Simulation summary

LaCu2Zn2 [I4/mmm]
functional: PBEsol
elastic stiffness coefficient c33: 106.3 GPa
elastic stiffness coefficient c44: 45.67 GPa
ν (Hill average): 0.401
longitudinal wave speed c_L in a polycrystal: 4.079 km/s
polycrystalline shear wave velocity: 1.662 km/s
θ_D from elastic constants: 216.4 K

Ta2CSb [P63/mmc]
functional: HSE06
elastic stiffness coefficient c33: 337.4 GPa
elastic stiffness coefficient c44: 126.8 GPa
ν (Hill average): 0.282
longitudinal wave speed c_L in a polycrystal: 5.082 km/s
polycrystalline shear wave velocity: 2.801 km/s
θ_D from elastic constants: 371.7 K

ordered YZrGe0.5Si0.5 [P4mm]
functional: PBEsol
elastic stiffness coefficient c33: 184.7 GPa
elastic stiffness coefficient c44: 49.56 GPa
orientationally averaged unscreened plasma frequency: 3.122 eV
ω_p ∥ c: 2.359 eV
direction-averaged resistivity scaling figure of merit (ρ_0λ): 16.84 10⁻¹⁶ Ω m²
in-plane ρλ product: 13.98 10⁻¹⁶ Ω m²

Ti4AuCu [P4/mmm]
functional: PBEsol
elastic stiffness coefficient c33: 177.6 GPa
elastic stiffness coefficient c44: 90.14 GPa
orientationally averaged unscreened plasma frequency: 3.216 eV
in-plane Drude plasma frequency: 3.325 eV
ω_p ∥ c: 2.987 eV
direction-averaged resistivity scaling figure of merit (ρ_0λ): 16.93 10⁻¹⁶ Ω m²

YNiZnSi2 [I-4m2]
functional: PBEsol
elastic stiffness coefficient c33: 234.1 GPa
elastic stiffness coefficient c44: 94.52 GPa
ν (Hill average): 0.244
longitudinal wave speed c_L in a polycrystal: 6.342 km/s
polycrystalline shear wave velocity: 3.690 km/s
θ_D from elastic constants: 490.5 K

Rb4PbP2 [R-3m]
functional: PBEsol
elastic stiffness coefficient c33: 19.43 GPa
elastic stiffness coefficient c44: 5.87 GPa
ν (Hill average): 0.289
longitudinal wave speed c_L in a polycrystal: 2.448 km/s
polycrystalline shear wave velocity: 1.333 km/s
θ_D from elastic constants: 127.4 K

WCu4 [I4/m]
functional: PBEsol
elastic stiffness coefficient c33: 274.6 GPa
elastic stiffness coefficient c44: 70.82 GPa
orientationally averaged unscreened plasma frequency: 3.329 eV
in-plane Drude plasma frequency: 3.355 eV
ω_p ∥ c: 3.276 eV
direction-averaged resistivity scaling figure of merit (ρ_0λ): 13.00 10⁻¹⁶ Ω m²

CaMgSn [P63mc]
functional: PBEsol
elastic stiffness coefficient c33: 55.51 GPa
elastic stiffness coefficient c44: 36.34 GPa
orientationally averaged unscreened plasma frequency: 2.072 eV
in-plane Drude plasma frequency: 2.230 eV
ω_p ∥ c: 1.714 eV
direction-averaged resistivity scaling figure of merit (ρ_0λ): 65.75 10⁻¹⁶ Ω m²

CaAuRuSi2 [I-4m2]
functional: HISS
elastic stiffness coefficient c33: 244.6 GPa
elastic stiffness coefficient c44: 88.18 GPa
ν (Hill average): 0.229
longitudinal wave speed c_L in a polycrystal: 5.816 km/s
polycrystalline shear wave velocity: 3.450 km/s
θ_D from elastic constants: 442.4 K

CaSc2Rh3 [P4/mmm]
functional: HSE12s
elastic stiffness coefficient c33: 194.9 GPa
elastic stiffness coefficient c44: 45.48 GPa
ν (Hill average): 0.291
longitudinal wave speed c_L in a polycrystal: 5.196 km/s
polycrystalline shear wave velocity: 2.820 km/s
θ_D from elastic constants: 360.8 K

Y3ZnGa3Ge2 [P-62m]
functional: PBEsol
elastic stiffness coefficient c33: 150.5 GPa
elastic stiffness coefficient c44: 55.29 GPa
ν (Hill average): 0.269
longitudinal wave speed c_L in a polycrystal: 4.694 km/s
polycrystalline shear wave velocity: 2.639 km/s
θ_D from elastic constants: 325.1 K

YInSe2 [R3m]
functional: PBEsol
elastic stiffness coefficient c33: 82.93 GPa
elastic stiffness coefficient c44: 20.05 GPa
ν (Hill average): 0.281
longitudinal wave speed c_L in a polycrystal: 3.557 km/s
polycrystalline shear wave velocity: 1.962 km/s
θ_D from elastic constants: 216.1 K